Computed values

Sn<sub>3</sub>GeO<sub>8</sub> (Immm, no. 71) was studied in GGA-PBEsol, where its mean nearest-neighbour (NN) distance of germanium for a coordination number of 6 equals 1.935 Å.
Within GGA-PBEsol, SnGe<sub>3</sub>O<sub>8</sub> (Immm, no. 71) is found to have a mean nearest-neighbour (NN) distance of germanium for a coordination number of 6 of 1.915 Å.
Within GGA-PBEsol, PbGe<sub>3</sub>O<sub>8</sub> (Immm, no. 71) is found to have a mean nearest-neighbour (NN) distance of germanium for a coordination number of 6 of 1.928 Å.